[WC] CuPtAl₂ in #65 (remark: doubtful): mean Fermi velocity = 10.45 10⁵ m/s
[DFT-r2SCAN] In₂GaP₃ in #119, at 2 GPa: volume = 23.2 Å³/atom
[DFT-HSE06] NbMn4Mg in F-43m: lowest optical phonon at the zone centre (negative if imaginary) = -45.39 cm⁻¹
[rigid-ion Morse (force field)] ordered Mg₀.₈Zn₀.₂O in #139, +2.4% biaxial strain in the (001) plane: energy relative to the unstrained cell = 9.957 meV/atom, mean in-plane stress, positive in tension = 6.610 GPa
[DFT-r2SCAN] ordered Si₀.₅Sn₀.₅ in #58: formation energy = 0.13 eV/atom
[rSCAN] ScAgTe₂ in #156: calculated smallest direct gap = 1.212 eV
[rVV10] Hf₂SnSTe₄Se in #1: volume = 30.7 Å³/atom
[DFT-PBEsol] hexagonal GaN, +2.25% shear strain between [11-20] and [1-100]: energy relative to the unstrained cell = 1.942 meV/atom, shear stress = 2.431 GPa
[DFT (LDA)] GeTe₂ in #60: formation energy = 0.05 eV/atom
[DFT-r2SCAN] Au₃Zn in #123: phonon-limited resistivity at 300 K = 6.7 μΩ cm
[DFT-HSE06] TaW3 in P4/mmm: density of states within about 0.2 eV of the Fermi level = 0.286 states/eV per atom, mean Fermi velocity = 8.645 10⁵ m/s
[DFT-r2SCAN] CsVOBrCl₃ in #1, -2% biaxial strain in the (100) plane: lattice constant a = 5.553 Å, lattice constant b = 6.171 Å, lattice constant c = 6.898 Å, density = 3.201 g/cm³, mean distance to the nearest neighbour = 2.265 Å, shortest distance from Cl to its first shell of neighbours = 2.249 Å
[r2SCAN+rVV10] TaMoSi₂ in #25: density of states within about 0.2 eV of the Fermi level = 0.510 states/eV per atom, mean Fermi velocity = 4.643 10⁵ m/s, Drude plasma energy (mean over directions) = 4.962 eV, resistivity times mean free path, ρλ (mean over directions) = 11.00 10⁻¹⁶ Ω m²
[SevenNet-0 (machine-learned potential)] SnPbHf2O6 in R3m: formation energy = -2.60 eV/atom
[optPBE-vdW] Sc2C in P-3m1: calculated band gap = 0.00 eV
[SCAN] Pt₄Au in #87: density of states within about 0.4 eV of the Fermi level = 1.139 states/eV per atom
[DFT-HSE06] Cs₂NaAsBrCl₅ in #107: density = 3.351 g/cm³, mean distance to the nearest neighbour = 2.793 Å, lattice constant a = 7.516 Å, lattice constant c = 10.89 Å, mean distance from Br to its 2 nearest neighbours = 2.804 Å, mean distance from Cl to its 2 nearest neighbours = 2.656 Å
[MACE-MPA-0 (machine-learned potential)] SrBi₂Al₂O₇ in #155: formation energy = -2.38 eV/atom
[DFT-HSE06] LiCaAs in P-6m2: calculated smallest direct gap = 1.848 eV
[GAM] Pb2AlTaO6 in Fm-3m, at 3 GPa: volume = 12.4 Å³/atom
[DFT-PBEsol] Ga₂B₄As₃Sb₃ in #156 (remark: without LO-TO splitting): highest zone-center phonon frequency = 650 cm-1
[WC] TaNbAsBi in #7: density of states within about 0.2 eV of the Fermi level = 0.239 states/eV per atom
[PET-OMat-S (machine-learned potential)] Sc2In2Ga3N7 in R3m (remark: without LO-TO splitting): highest zone-center phonon frequency = 638 cm-1
[DFT-PBEsol] YAl₃O₆ in #148: mean electron effective mass = 0.42 m_e
[DFT-PBEsol] Cd₂SiO₄ in #139: lowest optical phonon at the zone centre (negative if imaginary) = 95.37 cm⁻¹, mean electronic relative permittivity = 5.019, long-wavelength refractive index (mean over directions) = 2.240, birefringence (extraordinary less ordinary index) = -0.039; vs expt.: Cd2SiO4 (Fddd): size of the birefringence 0.014 (at 589 nm)
[DFT (LDA)] ordered TiSb₀.₅P₀.₅ in #194, on the lattice of Zr2SbP: density of states within about 0.2 eV of the Fermi level = 0.500 states/eV per atom
[DFT-r2SCAN] VAu in #129: volume = 15.5 Å³/atom
[DFT-PBEsol] TlPN₂ in #227: lowest optical phonon at the zone centre (negative if imaginary) = -216.1 cm⁻¹, birefringence (extraordinary less ordinary index) = 0.000
[DFT-r2SCAN] L11 AgSbTe₂: density of states within about 0.2 eV of the Fermi level = 0.202 states/eV per atom, mean Fermi velocity = 6.027 10⁵ m/s
[DFT-r2SCAN] Sr₂CuO₄ in #139, at 4 GPa: lowest optical phonon at the zone centre (negative if imaginary) = 132.9 cm⁻¹
[revTPSS] Pd₃PtSn₄ in #6 (remark: doubtful: it includes the strain energy of another functional's geometry): formation energy = -0.61 eV/atom
[DFT-HSE06] K₆Cd₃O in #12: volume = 40.6 Å³/atom